Simulation summary

cubic CaF2, migration of the In_Ca–V_Ca pair, path: the lowest for long-range travel, charge -1
functional: r2SCAN
remark: not checked against measurements
lowest principal value of the elastic dipole difference, saddle point minus orientation-averaged ground state (positive = expansive): 3.8 eV
intermediate principal component of the activation elastic dipole, saddle point minus orientation-averaged ground state (positive if it expands the crystal): 11.8 eV
maximum eigenvalue of the elastic dipole difference P_saddle − ⟨P_gs⟩, with ⟨ ⟩ the average over orientations (positive = expansive): 14.6 eV